Computed values

Task: estimate the r2SCAN result for orthorhombic Pd2GaSn3 (space group Pcca, #54).
Answer: shear modulus 39 GPa and Young's modulus 103 GPa

Q: What does r2SCAN+rVV10 give for CaMgSbCl (space group R-3m)?
A: The bulk modulus is 45 GPa.